Simulation summary

derived from Berry phases for the Born charges (r2SCAN) run on Mo4RhCr3Cu6O24 in #148 finished: largest principal component of the Born dynamical charge on molybdenum = 11.26 e